First-principles data

Within transition-state theory on optB88-vdW//r2SCAN+rVV10, the reaction O-[C2H6ClSi]* + Hf(NMe2)4 → O-Hf(NMe2)3* + [C2H6ClSi]NMe2 (Hf(NMe2)4 = tetrakis(dimethylamido)hafnium) at a full inhibitor layer of dichlorodimethylsilane (bound by SiMe2Cl2 + H* → SiC2H6Cl* + HCl; 3.3 per nm²) on amorphous HfO₂ with 6.7 OH/nm² (1.19 nm² cell, gas at 10 Pa) (remark: not checked against measurements; a higher saddle may lie on the way; an unconfirmed saddle; one patch of a glass that a learned potential made; other bonds change too; the separated products may be too high; with estimated vibrations) is found to have a log10(net TOF / s⁻¹) at 150 °C, without competing reactions of -14.0, a log10(net TOF / s⁻¹) at 250 °C, without competing reactions of -12.2 and a log10(net TOF / s⁻¹) at 350 °C, without competing reactions of -11.0.